Q: What does rev-vdW-DF2 give for the reaction Ru(CO)2* → Ru(CO)* + CO* on Ru(10-11) (remark: this method puts whole depositions too far uphill)?
A: The energy of reaction with all species adsorbed separately is -0.04 eV.

Task: estimate the rev-vdW-DF2 on r2SCAN+rVV10 geometries result for the reaction Al-O + H2S → Al-SH + H-O of one molecule with one Al-O bond in vitreous Al2O3 (bond selected as typical, Al–O distance 1.75 Å, first shell of 4 O for the attacked Al and 3 Al for the leaving O, Al–O–Al angles involving the bond 123°, 132°) (remark: the same calculation in r2SCAN+rVV10 missed its lab check on reaction energies; a learned potential made the glass; other bonds change too; the search is unsure in glasses with a metal; the attacked bond doesn't fully break).
Answer: energy change on reaction, starting from the free gas and the gas-free glass (negative when favoured) 3.02 eV

Task: estimate the r2SCAN+rVV10 result for the reaction Si-H* + Hacac → Si-acac* + H2 (Hacac = acetylacetone (enol)) on 2×1-reconstructed Si(100) with both atoms of each dimer terminated by one H apiece (supercell area of 1.18 nm²) (remark: not checked against measurements).
Answer: ΔE_rxn (separated reactants → adsorbed products) -0.45 eV, energy of the separated products relative to the separated reactants -0.38 eV and gaseous product desorption energy 0.07 eV

Q: What does RPBE//rev-vdW-DF2 give for the elementary step CCN* → C2* + N* at the Ni/Si-terminated (111) surface of NiSi (remark: not checked against measurements)?
A: The energy of reaction with all species adsorbed separately is 0.23 eV.

Q: What does rev-vdW-DF2 give for the reaction Al(N(CH3)2)* + H* → Al* + HN(CH3)2* on Al/Ir-terminated IrAl(110) (remark: this method puts whole depositions too far uphill)?
A: The energy of reaction with all species adsorbed separately is 0.81 eV.

Q: What does optB88-vdW//rev-vdW-DF2 give for the reaction Mo(CH2CHCH2)(CO)* → Mo(CH2CHCH2)* + CO* on Mo(321) (remark: this method puts whole depositions too far uphill)?
A: The energy of reaction with all species adsorbed separately is 0.35 eV.

Task: estimate the HSE06-D3(BJ)//r2SCAN+rVV10 result for the reaction H* + H* → H2(g) (recombinative desorption) at neighbouring atoms of two dimers in one row (Si-H and Si-H) on otherwise clean Si0.5Ge0.5(001)-2×1 (surface supercell of 2.46 nm²) (remark: not checked against measurements; one random arrangement of the alloy).
Answer: E_rxn to fully separated products 1.76 eV, ΔE_rxn (adsorbed products, before desorption) 1.66 eV and ΔE_des of the gaseous product 0.11 eV

Task: estimate the rev-vdW-DF2 result for the reaction CH3C(CH)O* → CH3CCH* + O* on Si-terminated CoSi2(111) (remark: not checked against measurements).
Answer: energy of reaction with all species adsorbed separately 0.14 eV

Q: What does RPBE//rev-vdW-DF2 give for Mo(NH2)(CO)3* dissociation to Mo(NH)(CO)3* and H* on the Mo/N termination of β-Mo2N(001) (remark: this method puts whole depositions too far uphill)?
A: The energy of reaction with all species adsorbed separately is -0.02 eV.

Task: estimate the optB88-vdW//rev-vdW-DF2 result for cyclo[CH(SiCl)CHCHCHCH](ads) → Cp(ads) + SiCl(ads) on the Si-terminated (111) surface of C54-TiSi2 (remark: not checked against measurements; the surface itself rearranges).
Answer: energy of reaction with all species adsorbed separately -0.06 eV

Q: What does optB88-vdW//rev-vdW-DF2 give for the reaction Cu(acac)2* + H* → Cu(acac)* + Hacac* on Al-terminated θ-CuAl2(001) (Hacac: acetylacetone (enol), acac: acetylacetonate) (remark: this method puts whole depositions too far uphill; a bond is so stretched that an adsorbate may be little more than its pieces; the surface itself rearranges)?
A: The energy of reaction with all species adsorbed separately is -0.86 eV.

Task: estimate the r2SCAN+rVV10 result for the reaction B-N + NH3 → B-NH2 + H-N of one molecule with one B-N bond in SiBCN glass (H atomic fraction 8%, model stoichiometry Si28B24N54C8H10) (at one representative 1.44 Å bond, attacked B coordinated to 2 N and 1 C, leaving N coordinated to 2 B and 1 Si at 98° and 129° to that bond) (remark: this method missed its lab check on reaction energies; the glass is a bond-switching model; this glass's gap and easiest reactions may be those of defects; the attacked bond doesn't fully break).
Answer: energy change on reaction, starting from the free gas and the gas-free glass (negative when favoured) -0.39 eV

Q: What does RPBE//rev-vdW-DF2 give for the dissociation of adsorbed CH3NHCHCH2 into adsorbed CH3NHCCH2 and H on Rh(111) (remark: not checked against measurements)?
A: The energy of reaction with all species adsorbed separately is 0.12 eV.

Task: estimate the HSE06-D3(BJ)//r2SCAN+rVV10 result for the reaction [C2H3O2]* + Ta(NMe2)5 → NMe2* + [C2H3O2]Ta(NMe2)4 (Ta(NMe2)5 = pentakis(dimethylamido)tantalum) at a full inhibitor layer of acetic acid (bound by AcOH + OH* → C2H3O2* + H2O; 3.4 per nm²), less one molecule per cell, on amorphous SiO2 surface bearing 4.1 OH groups per nm² (supercell area of 1.45 nm²) (remark: not checked against measurements; one patch of a glass that a learned potential made; the slab has a lower form).
Answer: ΔE_rxn (separated reactants → adsorbed products) -0.81 eV

Q: What does rev-vdW-DF2//r2SCAN+rVV10 give for the reaction MoO2Cl2 → MoO2Cl* + Cl* on bare tetragonal W2N(001), of the β-Mo2N type (supercell area of 1.46 nm²) (remark: not checked against measurements; its electronic state is in doubt; the product is barely a minimum; the slab has a lower form)?
A: The ΔE_rxn (separated reactants → adsorbed products) is -5.62 eV.

Task: estimate the RPBE//rev-vdW-DF2 result for the reaction IrCl(CO)* → Ir(CO)* + Cl* on Ir(111) (remark: this method puts whole depositions too far uphill).
Answer: energy of reaction with all species adsorbed separately 0.41 eV

Task: estimate the ωB97M-V//r2SCAN+rVV10 result for the ligand transfer F* + BCl3 → Cl* + BFCl2, which hands Cl to a top Al atom (originally bonded to 6 F; already with 2 Cl in place of as many F) on six-coordinate site of α-AlF3(01-12) (cell area 1.92 nm²) (remark: not checked against measurements; a state may be metastable).
Answer: net reaction energy including product desorption, relative to the separated reactants, for the lowest-energy surface form found 0.62 eV

Q: What does rev-vdW-DF2//r2SCAN+rVV10 give for the reaction MoCp2H2 → MoH(C5H5)2* + H* (MoCp2H2 = bis(cyclopentadienyl)dihydridomolybdenum) at a full inhibitor layer of bis(dimethylamino)dimethylsilane (bound by SiMe2(NMe2)2 → SiC4H12N* + C2H6N*; 1.3 per nm²) on clean tungsten (110) surface (supercell area of 1.48 nm²) (remark: not checked against measurements; the inhibitors move aside, over an unknown barrier)?
A: The ΔE_rxn (separated reactants → adsorbed products) is 0.74 eV.

Task: estimate the RPBE//rev-vdW-DF2 result for the reaction Ta((CH3)3CN)(N(CH3)2)(NH2)* + H* → Ta((CH3)3CN)(NH2)* + HN(CH3)2* on N-terminated ε-TaN(10-11) (remark: this method puts whole depositions too far uphill).
Answer: energy of reaction with all species adsorbed separately 0.58 eV

Q: What does RPBE//r2SCAN+rVV10 give for the reaction EtSH → SEt* + H* (by S-H scission; EtSH = ethanethiol) on clean copper (111) surface (supercell area of 0.88 nm²) (remark: not checked against measurements)?
A: The ΔE_rxn (separated reactants → adsorbed products, surface annealed) is -0.34 eV.

Task: estimate the HSE06-D3(BJ)//r2SCAN+rVV10 result for the reaction MoCl5 → MoCl4* + Cl* at a full inhibitor layer of butanethiol (bound by BuSH + OH* → C4H9S* + H2O; 3.3 per nm²) on amorphous HfO2 surface bearing 6.7 OH groups per nm² (supercell area of 1.19 nm²) (remark: not checked against measurements; one patch of a glass that a learned potential made; other bonds change too).
Answer: ΔE_rxn (separated reactants → adsorbed products) -0.97 eV

Q: What does optB88-vdW//rev-vdW-DF2 give for the conversion of SiCl* + H* to HCl* + Si* over δ-Ni2Si(100) with Ni termination (b the shortest axis, c the longest) (remark: not checked against measurements; the surface itself rearranges)?
A: The energy of reaction with all species adsorbed separately is 0.86 eV.

Q: What does r2SCAN+rVV10//rev-vdW-DF2 give for the reaction SiOC(CH3)(CHC(CH3)(O))* → acac* + Si* on Si-terminated IrSi(011) (axes b < a < c) (acac: acetylacetonate) (remark: not checked against measurements)?
A: The energy of reaction with all species adsorbed separately is 0.13 eV.

Q: What does rev-vdW-DF2 give for the reaction CHCC* → CCC* + H* on Si-terminated NbSi2(10-12) (remark: not checked against measurements; the surface itself rearranges)?
A: The energy of reaction with all species adsorbed separately is 0.20 eV.